Computed values

| Compound | Symmetry | Functional | Result |
|---|---|---|---|
| intermetallic LaCu₂Al | P6₃/mmc | DFT (PBEsol) | elastic constant C33 86.77 GPa; elastic constant C44 10.71 GPa; Poisson's ratio (Hill average) 0.364; longitudinal speed of sound in a polycrystal 4.155 km/s; transverse speed of sound in a polycrystal 1.924 km/s; elastic Debye temperature 241.0 K |
| ordered Ni₃Te₁.₅Se₀.₅ | R3 | DFT (PBEsol) | elastic constant C33 183.6 GPa; elastic constant C44 43.15 GPa; Poisson's ratio (Hill average) 0.320; longitudinal speed of sound in a polycrystal 4.580 km/s; transverse speed of sound in a polycrystal 2.358 km/s; elastic Debye temperature 309.3 K |
| intermetallic TiRhAl₆ | P4/mmm | DFT (PBEsol) | elastic constant C33 195.9 GPa; elastic constant C44 93.09 GPa; Poisson's ratio (Hill average) 0.253; longitudinal speed of sound in a polycrystal 7.219 km/s; transverse speed of sound in a polycrystal 4.153 km/s; elastic Debye temperature 558.5 K |
| ZrPt2S2Te4 | P3m1 | rVV10 | elastic constant C33 44.20 GPa; elastic constant C44 22.28 GPa; Poisson's ratio (Hill average) 0.257 |
| intermetallic Sc₂TaZn₆ | P6/mmm | DFT (PBEsol) | elastic constant C33 153.9 GPa; elastic constant C44 67.91 GPa; Poisson's ratio (Hill average) 0.239; longitudinal speed of sound in a polycrystal 5.130 km/s; transverse speed of sound in a polycrystal 3.003 km/s; elastic Debye temperature 394.6 K |
| CaAcGaO4 | I4mm | DFT (PBEsol) | elastic constant C33 184.6 GPa; elastic constant C44 75.26 GPa; Poisson's ratio (Hill average) 0.309; longitudinal speed of sound in a polycrystal 5.704 km/s; transverse speed of sound in a polycrystal 2.998 km/s; elastic Debye temperature 422.1 K |
| tungsten chromium nitride (WCrN) | P4/nmm | HSE12s | elastic constant C33 616.3 GPa; elastic constant C44 137.2 GPa; Poisson's ratio (Hill average) 0.278; longitudinal speed of sound in a polycrystal 6.881 km/s; transverse speed of sound in a polycrystal 3.814 km/s; elastic Debye temperature 580.5 K |
| intermetallic Zr₂PdAu₃Al₂ | P3m1 | DFT (PBEsol) | elastic constant C33 272.6 GPa; elastic constant C44 57.47 GPa; Poisson's ratio (Hill average) 0.328; longitudinal speed of sound in a polycrystal 4.649 km/s; transverse speed of sound in a polycrystal 2.354 km/s; elastic Debye temperature 301.0 K |
| barium palladium oxide (BaPdO₃) | P6₃mc | DFT (PBEsol) | elastic constant C33 198.6 GPa; elastic constant C44 11.81 GPa; Poisson's ratio (Hill average) 0.324; longitudinal speed of sound in a polycrystal 4.057 km/s; transverse speed of sound in a polycrystal 2.072 km/s; elastic Debye temperature 281.6 K |
| intermetallic VMo₂W₃ | P4/mmm | HSE06 hybrid DFT | elastic constant C33 527.7 GPa; elastic constant C44 106.4 GPa; Poisson's ratio (Hill average) 0.305; longitudinal speed of sound in a polycrystal 5.724 km/s; transverse speed of sound in a polycrystal 3.033 km/s; elastic Debye temperature 407.5 K |
| zirconium cobalt germanide (ZrCoGe) | P4/nmm | DFT (PBEsol) | elastic constant C33 298.3 GPa; elastic constant C44 82.11 GPa; Poisson's ratio (Hill average) 0.269; longitudinal speed of sound in a polycrystal 5.960 km/s; transverse speed of sound in a polycrystal 3.350 km/s; elastic Debye temperature 447.2 K |
| ordered InP₀.₂₅Sb₀.₇₅ | P3m1 | DFT (PBEsol) | elastic constant C33 92.21 GPa; elastic constant C44 17.84 GPa; Poisson's ratio (Hill average) 0.303; Vickers hardness (empirical estimate) 3.178 GPa; longitudinal speed of sound in a polycrystal 3.677 km/s; transverse speed of sound in a polycrystal 1.954 km/s |
| Ba2Ag2AsBi | P-6m2 | DFT (PBEsol) | elastic constant C33 52.75 GPa; elastic constant C44 25.15 GPa; Poisson's ratio (Hill average) 0.252; longitudinal speed of sound in a polycrystal 3.325 km/s; transverse speed of sound in a polycrystal 1.914 km/s; elastic Debye temperature 205.0 K |
| intermetallic Ta₂MoGa | P4/mmm | DFT (PBEsol) | elastic constant C33 321.4 GPa; elastic constant C44 106.7 GPa; Drude plasma energy (mean over directions) 4.620 eV; Drude plasma energy (in the basal plane) 4.854 eV; Drude plasma energy (along c) 4.111 eV; resistivity times mean free path, ρλ (mean over directions) 10.64 10⁻¹⁶ Ω m² |
| ScBaGeF | P4/nmm | HSE06 hybrid DFT | elastic constant C33 49.57 GPa; elastic constant C44 20.16 GPa; Poisson's ratio (Hill average) 0.264; longitudinal speed of sound in a polycrystal 4.077 km/s; transverse speed of sound in a polycrystal 2.309 km/s; elastic Debye temperature 259.9 K |
| Hf₂N₂S | P-3m1 | r2SCAN meta-GGA | elastic constant C33 290.6 GPa; elastic constant C44 102.4 GPa; Poisson's ratio (Hill average) 0.288; longitudinal speed of sound in a polycrystal 5.551 km/s; transverse speed of sound in a polycrystal 3.030 km/s; elastic Debye temperature 416.3 K |
| CdNS₃ | R-3 | rVV10 | elastic constant C33 43.48 GPa; elastic constant C44 8.42 GPa; highest zone-centre vibration of the computed cell 728.7 cm⁻¹; Poisson's ratio (Hill average) 0.333 |
| CaAgGa3 | I-4m2 | DFT (PBEsol) | elastic constant C33 116.6 GPa; elastic constant C44 29.32 GPa; Drude plasma energy (mean over directions) 5.689 eV; Drude plasma energy (in the basal plane) 5.486 eV; Drude plasma energy (along c) 6.075 eV; resistivity times mean free path, ρλ (mean over directions) 13.07 10⁻¹⁶ Ω m² |
| AgAlCl4 | I-4 | DFT (PBEsol) | elastic constant C33 12.13 GPa; elastic constant C44 5.22 GPa; Poisson's ratio (Hill average) 0.281; longitudinal speed of sound in a polycrystal 1.965 km/s; transverse speed of sound in a polycrystal 1.084 km/s; elastic Debye temperature 118.7 K |
| vanadium silver carbide (V₂Ag₂C) | R-3m | HSE06 hybrid DFT | elastic constant C33 193.9 GPa; elastic constant C44 32.42 GPa; Poisson's ratio (Hill average) 0.309; longitudinal speed of sound in a polycrystal 4.978 km/s; transverse speed of sound in a polycrystal 2.615 km/s; elastic Debye temperature 364.0 K |
| yttrium gallium antimonide (Y₂GaSb₄) | P-4m2 | DFT (PBEsol) | elastic constant C33 56.68 GPa; elastic constant C44 32.60 GPa; Poisson's ratio (Hill average) 0.293; longitudinal speed of sound in a polycrystal 3.799 km/s; transverse speed of sound in a polycrystal 2.057 km/s; elastic Debye temperature 230.4 K |
| intermetallic Ta₂PtTi₃ | R-3m | DFT (PBEsol) | elastic constant C33 340.8 GPa; elastic constant C44 105.4 GPa; Poisson's ratio (Hill average) 0.299; longitudinal speed of sound in a polycrystal 5.036 km/s; transverse speed of sound in a polycrystal 2.698 km/s; elastic Debye temperature 353.1 K |
| intermetallic La₃ZnGa₂ | P4/mmm | DFT (PBEsol) | elastic constant C33 74.27 GPa; elastic constant C44 33.08 GPa; Drude plasma energy (mean over directions) 3.684 eV; Drude plasma energy (in the basal plane) 3.608 eV; Drude plasma energy (along c) 3.831 eV; resistivity times mean free path, ρλ (mean over directions) 16.03 10⁻¹⁶ Ω m² |
| LiRbTeF₆ | P312 | DFT (PBEsol) | elastic constant C33 30.59 GPa; elastic constant C44 11.21 GPa; Poisson's ratio (Hill average) 0.363; longitudinal speed of sound in a polycrystal 3.060 km/s; transverse speed of sound in a polycrystal 1.419 km/s; elastic Debye temperature 181.9 K |